{"compound": "Ca3MgTe4", "space_group": "Pm-3m, cubic", "method": "r²SCAN+rVV10", "elastic shear modulus [GPa]": 28, "Young's modulus (Y) [GPa]": 69}